Simulation summary

m-zirconium oxide, F replacing O next to Y replacing Zr (FO–YZr), charge +1, spin 1/2, on the O site with 3 Zr at a mean 2.09 Å, about C1 symmetry, nucleus: Zr with 7 O at 2.06 to 2.27 Å, 4.3 Å from the atom with the most spin / r2SCAN on HSE06 geometries (remark: the isotropic part is numerically unsure by about 3 MHz; the isotropic part lacks core polarization; in a test radical the isotropic part was over 25% off the all-electron value) / ⁹¹Zr isotropic hyperfine coupling constant -1.55 MHz
wurtzite gallium(III) nitride in P6_3mc, No. 186, Mg replacing Ga next to a missing Ga atom (MgGa–VGa), net magnetization 1 μB (q = +1), 0 μB (q = 0) / HSE06 hybrid DFT / configuration-coordinate difference ΔQ between the q = +1 and q = 0 equilibrium geometries 1.86 amu^½ Å / maximum atomic displacement between charge states +1 and 0 0.14 angstrom
3C-carborundum, antisite C on the Si sublattice next to a missing Si atom (CSi–VSi), polytype 3C, defect charge -1, total spin 3/2, point group close to Cs / HSE06 hybrid DFT / net unpaired spin on all carbon atoms combined 2.87 electrons / net unpaired spin on all silicon atoms combined 0.13 electrons
diamond cubic elemental silicon in Fd-3m, No. 227, Se at a substitutional site next to a Cl interstitial (Se_Si–Cl_i), lowest-energy structure taken separately for each charge / r2SCAN meta-GGA / lowest principal value of the force dipole tensor at defect charge q = 0 (positive when it dilates the crystal) 4.3 eV / P_2 (q = 0), elastic dipole tensor eigenvalue with P_1 ≤ P_2 ≤ P_3 (positive for expansion) 5.0 eV / elastic dipole tensor, max. principal value (q = 0, > 0 for expansion) 30.9 eV
180° ferroelectric domain wall lying in the (21-30) plane of wurtzite CuBr, IDB* model, kink interval 2½ cells, step mechanism: kink motion, biaxial strain (in the plane perpendicular to the polarization axis): -3% / DFT (PBEsol) (remark: not checked against measurements) / ΔP across the domain wall 68.8 μC/cm²
Ge-Ge bond-breaking attack of HF2⁻(aq) on the GeH2(GeH3)-GeH3 cluster model of germanium, 1 M etchant, +2 explicit H2O, direct reaction, no adduct formed / PBE0-D3(BJ)/SMD//B3LYP-D4 (remark: this method missed its lab check) / Gibbs free energy of the reactant complex relative to the separated reactants at 25 °C 29.6 kJ mol⁻¹ / Gibbs energy of the transition state relative to the separated reactants (2 Ge-F bonds form, Ge-Ge breaks and H transfer, 25 °C) 155.9 kJ/mol / product-complex free energy at 25 °C, referenced to the free reactants 51.9 kJ mol⁻¹
sapphire (aluminium oxide), Ca replacing Al next to Hf replacing Al (CaAl–HfAl), charge +1, spin 1/2, about C1 symmetry, nucleus: Al with 6 O at 1.84 to 1.97 Å, 1.87 Å from the atom with the most spin / PBEsol on HSE06 geometries / ²⁷Al C_Q 1.41 MHz / Voronoi atomic spin population ρ -0.003 electrons
TaSi2 in P6222, B trapped at a vacancy of Si, B next to 7 Si and 5 Ta / RPBE on rescaled r2SCAN geometries (remark: not checked against measurements) / ZPE-uncorrected E_bind(B_i–vacancy) with attraction taken as positive 2.05 eV / E_b(B–vacancy) for interstitial B (positive = bound, incl. r²SCAN ZPE) 2.10 eV